Calculated properties

the gas-phase dissociative ionization e⁻ + SnEt2 → SnEt + C2H5⁺ + 2 e⁻ was studied in B2GP-PLYP-D3(BJ)//ωB97X-D3(BJ) (remark: not checked against measurements), where its thermochemical threshold at 0 K equals 10.22 eV.
Within PBE0-D3(BJ)//ωB97X-D3(BJ), the gas-phase dissociative ionization e⁻ + MoCl4(OiPr) → MoCl3(OiPr)⁺ + Cl + 2 e⁻ (remark: not checked against measurements) is found to have a thermochemical threshold at 0 K of 10.24 eV.
Within r²SCAN-D4//ωB97X-D3(BJ), the gas-phase dissociative electron attachment e⁻ + ZnMe(NiPr2) → ZnMe + NiPr2⁻ (remark: not checked against measurements) is found to have a thermochemical threshold at 0 K of 2.26 eV.
the gas-phase dissociative ionization e⁻ + GeMe(vinyl) → GeMe⁺ + C2H3 + 2 e⁻ was studied in r²SCAN-D4//ωB97X-D3(BJ) (remark: not checked against measurements), where its thermochemical threshold at 0 K equals 10.11 eV.
Within r²SCAN-D4//ωB97X-D3(BJ), the gas-phase dissociative electron attachment e⁻ + TiCpBr2 → TiBr2 + Cp⁻ (remark: not checked against measurements) is found to have a thermochemical threshold at 0 K of 2.33 eV.
Within ωB97M-V//ωB97X-D3(BJ), the gas-phase dissociative ionization e⁻ + nPr → C3H6⁺ + H + 2 e⁻ (parent molecule: propyl radical) (remark: not checked against measurements) is found to have a thermochemical threshold at 0 K of 10.83 eV.
the gas-phase ion-pair formation e⁻ + SnCpMe3 → SnMe3⁺ + Cp⁻ + e⁻ was studied in r²SCAN-D4//ωB97X-D3(BJ) (remark: not checked against measurements), where its thermochemical threshold at 0 K equals 6.97 eV.
Within r²SCAN-D4//ωB97X-D3(BJ), the gas-phase ion-pair formation e⁻ + Al(allyl)Me2 → AlMe2⁺ + allyl⁻ + e⁻ (remark: not checked against measurements) is found to have a thermochemical threshold at 0 K of 8.60 eV.
Within CCSD(T)//ωB97X-D3(BJ), the gas-phase dissociative electron attachment e⁻ + AlH2(tBu) → AlH(tBu) + H⁻ (remark: not checked against measurements) is found to have a thermochemical threshold at 0 K of 2.85 eV.
Within ωB97M-V//ωB97X-D3(BJ), gas-phase negative ion formation via e⁻ + Ir(O)H2 → Ir(O)H + H⁻ (remark: not checked against measurements) is found to have a thermochemical threshold at 0 K of 2.19 eV.
the gas-phase dissociative ionization e⁻ + Fe(chd)(CO)2 → Fe(CO)2⁺ + chd + 2 e⁻ (chd: 1,3-cyclohexadiene) was studied in r²SCAN-D4//ωB97X-D3(BJ) (remark: not checked against measurements; a ground state's spin is unsure), where its thermochemical threshold at 0 K equals 9.35 eV.
the gas-phase dissociative ionization e⁻ + CH2C≡CH → CH2C⁺ + CH + 2 e⁻ (parent molecule: propargyl radical) was studied in PBE0-D3(BJ)//ωB97X-D3(BJ) (remark: not checked against measurements), where its thermochemical threshold at 0 K equals 18.30 eV.